Simulation summary

Ca2SnSe4 (Pbam) by DFT-HSE06 -> calculated band gap 0.9 eV
V2WMo2(0001) slab (R-3m), 17.7 Å thick by DFT-HSE06 -> density of states within about 0.2 eV of the Fermi level 0.530 states/eV per atom
La9Ga4(110) slab (I4/m), 8.6 Å thick by optB88-vdW -> density of states within about 0.2 eV of the Fermi level 1.083 states/eV per atom
Pt3Ag7(110) slab (Pmm2), 4.6 Å thick by DFT-HSE06 -> calculated band gap 0.0 eV
B4PAs2Sb (R3m), (11-20) surface, 5.1 Å film by MVS (remark: doubtful) -> work function 5.5 eV
delafossite PdCoO2 (R-3m), Y substituting for Pd (Y_Pd), on 1 of 7 sublattice sites by DFT-HSE06 -> density of states within about 0.4 eV of the Fermi level 0.138 states/eV per atom
NiCuTe(110) slab (F-43m), 8.2 Å thick by DFT (LDA) (remark: doubtful: it includes the strain energy of another functional's geometry) -> surface energy 1.0 J/m2
CaCuP2 (Cmcm) by DFT-HSE06 (remark: doubtful: it includes the strain energy of another functional's geometry) -> formation energy -0.6 eV/atom
Mg4Co(001) slab (C2/c), 15.6 Å thick by DFT-HSE06 -> magnetic moment 0.3 μB/atom
Nb5S4(101) slab (I4/m), 12.5 Å thick by r²SCAN+SOC (remark: doubtful: it includes the strain energy of another functional's geometry) -> surface energy 1.5 J/m2
ScZrGe (P4/nmm) by DFT-HSE06 -> calculated band gap 0.0 eV
VPO5, sheet by r²SCAN+D3(BJ) -> electron affinity 6.1 eV
In3Se2S (C2/m), neutral Se on the S site (Se_S), 36-atom simulation cell, with respect to the elemental phases by r²SCAN+rVV10 (remark: doubtful: it includes the strain energy of another functional's geometry) -> formation energy 0.2 eV
Cs2PdS2 (Immm), (010) surface, 7.4 Å film by DFT (LDA) -> calculated smallest direct gap 1.437 eV
Cr2Ru (Fd-3m), neutral Cr on the Ru site (Cr_Ru), 24-atom supercell, Cr-rich conditions by MS2 -> formation energy 1.6 eV
In4Al7GeP12 (P1), close pair by DFT-HSE06 -> shortest distance between the two Ge atoms 4.149 Å
wurtzite cadmium(II) selenide (P63mc), Ti substituting for Cd (Ti_Cd), 5.56% Ti-doped by DD-RSH-CAM (remark: doubtful) -> calculated widest gap near the Fermi level 1.047 eV, calculated gap between filled and empty levels 1.047 eV, net spin moment of the cell 2 μB [lab value: undoped CdSe (hexagonal, P63mc): band gap = 1.74 eV]
Sc3InS6 (R3), As substituting for S (site 2 of 2), 4.17% As by DFT-HSE06 -> lattice constant a 6.517 Å, lattice constant c 17.58 Å, mean distance from the doped site to its 4 nearest neighbours 2.713 Å, change in volume per atom 0.829 %
SrCa5Zn6 (C2/m), neutral Zn vacancy defect (Vac_Zn) (next to 7 Ca, 1 Sr and 6 Zn), 36-atom simulation cell, with respect to the elemental phases by MACE-MPA-0 (machine-learned potential) -> formation energy 0.7 eV
WFe4Zn (F-43m) by DFT-r2SCAN -> density of states within about 0.4 eV of the Fermi level 0.594 states/eV per atom, spin polarisation near the Fermi level 17.91 %, largest spin moment on one atom 2.350 μB
Ba2SrReO6 (R-3), neutral Sr on the Ba site (Sr_Ba), 30-atom supercell by DFT-PBEsol (remark: doubtful: the moment doesn't fit the electron count, so bands are partly filled on this k-mesh) -> density of states within about 0.4 eV of the Fermi level 0.474 states/eV per atom, spin polarisation near the Fermi level 26.07 %, net spin moment of the cell 1.775 μB, largest spin moment on one atom 0.345 μB
In4GaPSb4 (Cm), neutral Sb vacancy (site 4 of 4), 30-atom cell, from the pure elements by WC (remark: doubtful: it includes the strain energy of another functional's geometry) -> formation energy 2.4 eV
CsNaHgS2 (Cmme), In substituting for Hg, 1 in 6 by DFT-PBEsol -> net spin moment of the cell 1 μB, largest spin moment on one atom 0.161 μB
Mg2PdO4 (Imma), Li substituting for Mg (Li_Mg) (6-fold site), on 1 of 16 sublattice sites by DFT-HSE06 (remark: doubtful: it includes the strain energy of another functional's geometry) -> substitution energy 4.3 eV
WMo8(101) slab (I4/mmm), 8.9 Å thick by DFT-r2SCAN -> mean distance to the nearest neighbour 2.614 Å, distance between the film's outermost nuclei 7.596 Å, shortest distance between two atoms 2.536 Å
TiNbSi (P31m), Mo substituting for Ti (Mo_Ti), on 1 of 9 sublattice sites by HISS -> density of states within about 0.4 eV of the Fermi level 0.434 states/eV per atom
KTlS (P21/m), neutral Tl on the K site (Tl_K), 36-atom simulation cell, with respect to the elemental phases by DFT-PBEsol -> formation energy 1.4 eV
Tc2P3 (C2/m), neutral C interstitial (C_i), 30-atom supercell by r²SCAN+rVV10 -> density of states within about 0.4 eV of the Fermi level 0.295 states/eV per atom
Ba6MoW3O18 (R3) by DFT-PBEsol (remark: doubtful) -> electron effective mass 4.34 m_e
ordered ZnS0.25Te0.75 (R3m) by HISS -> calculated widest gap near the Fermi level 1.773 eV, calculated gap between filled and empty levels 1.773 eV
D022 TaPd3 (I4/mmm), Mo substituting for Pd (site 1 of 2), 1 in 27 by DFT-r2SCAN -> density of states within about 0.4 eV of the Fermi level 0.448 states/eV per atom
RbTe (P-62m) by DFT-HSE06 -> calculated band gap 1.3 eV